Computed values

With HSE06 on r²SCAN geometries, we obtain for a Ga atom (with a share of the trapped electrons; neighbours O at 1.92 and 2.04 Å; nearest metal Zn at 2.68 Å; 2.22 Å from the defect) at an O vacancy holding one H (charge -1; as H on metal; the missing O was bonded to 1 In, 2 Ga and 1 Zn; nearest metals Zn at 2.1 Å, In at 2.2 Å, Ga at 2.2 Å, Ga at 2.8 Å and Zn at 3.1 Å) in amorphous indium gallium zinc oxide with an atomic ratio of In:Ga:Zn = 1:4:1 (remark: such values missed their lab check; a learned potential made the glass; it may ionize in a larger cell; metals trap two of the electrons, and in HSE06 such forms are almost never as stable as charge +1; the sign means little, as η is near 1) a quadrupole coupling C_Q of ⁷¹Ga of 33.8 MHz and a field-gradient asymmetry η of 0.96.
With LAK on r²SCAN geometries, we obtain for a Ga atom (bonded to 4 O; 3.91 Å from the defect) at an O vacancy (charge 0; the missing O was bonded to 3 Ga; nearest metals Ga at 1.6 Å, Ga at 1.7 Å, Ga at 2.1 Å, Zn at 2.8 Å and Ga at 3.0 Å) in amorphous ternary oxide containing gallium and zinc in a mole ratio of 5 to 1 (remark: such values missed their lab check; a learned potential made the glass) a quadrupole coupling C_Q of ⁷¹Ga of 14.7 MHz.
With HSE06 on r²SCAN geometries, we obtain for a Ga atom (bonded to 4 O; 3.05 Å from the defect) at an O vacancy (charge +2; the missing O was bonded to 1 In and 2 Ga; nearest metals Ga at 2.1 Å, In at 2.3 Å, Ga at 3.1 Å, Ga at 3.5 Å and In at 3.6 Å) in amorphous ternary oxide containing indium and gallium in a mole ratio of 1 to 5 (remark: such values missed their lab check; a learned potential made the glass) a quadrupole coupling C_Q of ⁷¹Ga of -33.1 MHz.
Calculations on a Ga atom (bonded to 4 O at 1.78 to 1.96 Å) in amorphous-phase Ga₂O₃ (defect-free quenched configuration #6) with LAK on r²SCAN geometries (remark: such values missed their lab check; a learned potential made the glass) yield a quadrupole coupling C_Q of ⁷¹Ga of 33.7 MHz.
With LAK on r²SCAN geometries, we obtain for a Ga atom (bonded to 4 O; 3.17 Å from the defect) at interstitial H (charge -1; as a hydroxyl; nearest metals Ga at 2.4 Å, Zn at 2.7 Å, Ga at 2.7 Å, Ga at 3.0 Å and Zn at 3.1 Å) in amorphous ternary oxide containing gallium and zinc in a mole ratio of 2 to 1 (remark: such values missed their lab check; a learned potential made the glass; metals trap two of the electrons) a quadrupole coupling C_Q of ⁷¹Ga of -22.2 MHz.
With r2SCAN, we obtain for a Ga atom (bonded to 4 O; 3.59 Å from the defect) at interstitial H (charge -1; as H on metal; nearest metals Ga at 1.6 Å, In at 2.5 Å, Ga at 2.7 Å, Ga at 2.8 Å and In at 3.5 Å) in amorphous In-Ga oxide (In:Ga = 1:2) (remark: such values missed their lab check; a learned potential made the glass; usually not the lowest form at this charge; includes a lasting rearrangement of the glass) a quadrupole coupling C_Q of ⁷¹Ga of -15.5 MHz and a field-gradient asymmetry η of 0.77.